First-principles data

Ba2LaTe3 in P-3m1 by r2SCAN+rVV10 -> wavelength (dip in reflectance) 680 nm, reflectance (dip in reflectance) 7 %
RhMnSr2O6 in I4/m by r2SCAN+U -> wavelength (dip in reflectance) 490 nm, reflectance (dip in reflectance) 21 %
NiPdP in P-62m by r2SCAN meta-GGA -> wavelength (dip in reflectance) 530 nm, reflectance (dip in reflectance) 45 %
PaHCl in R-3m by r2SCAN+rVV10 -> wavelength (dip in reflectance) 480 nm, reflectance (dip in reflectance) 27 %